First-principles data

PBE gives ZrTaSiGe (space group Pmmm) (at 4 GPa) a longest center-to-vertex distance in the Si coordination polyhedron of 2.689 Å and a volumetric strain of -2.764 %.
PBEsol predicts that Ge1 Si3 Ti3 Zr1 (space group Pm, #6) (-0.75% biaxial strain in the (010) plane) has a longest center-to-vertex distance in the Si coordination polyhedron of 2.821 Å and an out-of-plane strain normal to (010) of 0.566 %.
PBE gives ordered Si0.5Sn0.5 (space group Imm2, #44) (-1.2% biaxial strain in the (001) plane) a longest center-to-vertex distance in the Si coordination polyhedron of 2.621 Å and an out-of-plane strain normal to (001) of 0.982 %.
PBEsol gives SnSiO4 (space group P2) (+2.4% biaxial strain in the (100) plane) a longest center-to-vertex distance in the Si coordination polyhedron of 1.654 Å and an out-of-plane strain normal to (100) of -1.621 %.
r2SCAN predicts that Y2AlSi2 (space group Immm) has a longest center-to-vertex distance in the Si coordination polyhedron of 2.624 Å.
PBEsol predicts that Ge2 O8 Si1 Sn1 (space group Cmmm, #65) (-0.5% uniaxial strain along [100]) has a longest center-to-vertex distance in the Si coordination polyhedron of 1.882 Å and a strain averaged over the two transverse directions of 0.064 %.
PBEsol predicts that Ge2 Si1 Sn3 (space group Imm2, #44) (+2% biaxial strain in the (001) plane) has a longest center-to-vertex distance in the Si coordination polyhedron of 2.621 Å and an out-of-plane strain normal to (001) of -1.928 %.
PBEsol predicts that Nb1 Si2 Ti1 (space group Cmmm, #65) (+2.4% biaxial strain in the (001) plane) has a longest center-to-vertex distance in the Si coordination polyhedron of 2.971 Å and an out-of-plane strain normal to (001) of -2.191 %.
PBE predicts that BaCaSi4 (space group P2/m) (-1% uniaxial strain along [010]) has a longest center-to-vertex distance in the Si coordination polyhedron of 2.483 Å and a strain averaged over the two transverse directions of 0.329 %.
PBEsol gives ordered NiGe0.5Si0.5 (space group P2_1, #4) (+1% biaxial strain in the (001) plane) a longest center-to-vertex distance in the Si coordination polyhedron of 2.892 Å and an out-of-plane strain normal to (001) of -1.398 %.
PBE predicts that CoNiSi2 (space group P21) (-1% uniaxial strain along [001]) has a longest center-to-vertex distance in the Si coordination polyhedron of 2.790 Å and a strain averaged over the two transverse directions of 0.336 %.
r2SCAN predicts that Nb2Ti6Si7Ge (space group Pmmm) (at 4 GPa) has a longest center-to-vertex distance in the Si coordination polyhedron of 2.924 Å and a volumetric strain of -3.025 %.
PBEsol predicts that Ge1 Hf1 O8 Si2 (space group Imm2, #44) (+1% biaxial strain in the (001) plane) has a longest center-to-vertex distance in the Si coordination polyhedron of 2.031 Å and an out-of-plane strain normal to (001) of -0.570 %.
PBE predicts that ordered Hf0.25Ti0.75Si (space group Pm, #6) (-3% biaxial strain in the (001) plane) has a longest center-to-vertex distance in the Si coordination polyhedron of 2.868 Å and an out-of-plane strain normal to (001) of 2.837 %.
PBEsol predicts that Co4 Si4 Ti1 V3 (space group Pm, #6) (-0.8% uniaxial strain along [100]) has a longest center-to-vertex distance in the Si coordination polyhedron of 2.576 Å and a strain averaged over the two transverse directions of 0.236 %.
PBEsol gives ordered TiGe0.25Si1.75 (space group C2, #5) (-3% uniaxial strain along [001]) a longest center-to-vertex distance in the Si coordination polyhedron of 3.182 Å and a strain averaged over the two transverse directions of 0.551 %.